Calculated properties

With r²SCAN + transition-state theory with r²SCAN vibrations, we obtain for the calcium vacancy on the Ca/Si-terminated (001) face of CaSi in the CrB structure (surface reconstruction not considered) (remark: this method missed its lab check on pure metals' adatoms; its lowest form is Si vacancy plus Si on Ca's site; a lower path may exist; may not be converged with the cell's size; this ideal face wouldn't be stable in equilibrium; uses lower magnetic states in which it wasn't relaxed) a log10 of the surface mass-transport diffusivity δD in cm³/s at 100 °C (across [100], stoichiometric crystal) of -57.4, a log10 of the surface mass-transport diffusivity δD in cm³/s at 300 °C (across [100], stoichiometric crystal) of -40.4 and a log10 of the surface mass-transport diffusivity δD in cm³/s at 400 °C (across [100], stoichiometric crystal) of -35.7. Calculations on the iridium vacancy on the Ir/Si-terminated (010) face of IrSi in the MnP structure (surface reconstruction not considered) with r²SCAN + transition-state theory with r²SCAN vibrations (remark: this method missed its lab check on pure metals' adatoms; the perfect crystal would probably distort at 0 K; a lower path may exist; this ideal face wouldn't be stable in equilibrium; the crystal distorts easily, so it may depend on the cell; may not be converged with the cell's size) yield a log10 of the surface mass-transport diffusivity δD in cm³/s at 100 °C (across [100], stoichiometric crystal) of -54.3, a log10 of the surface mass-transport diffusivity δD in cm³/s at 300 °C (across [100], stoichiometric crystal) of -38.9 and a log10 of the surface mass-transport diffusivity δD in cm³/s at 400 °C (across [100], stoichiometric crystal) of -34.6.